Computed values

1. Ag5Sb4O12(10-11) surface (R3m): r2SCAN E_surf 0.89 J/m2
2. MnRuGa2 intermetallic (I4/mmm), neutral vacancy on the manganese sublattice (V(Mn)), Mn-rich: r2SCAN formation enthalpy 0.80 eV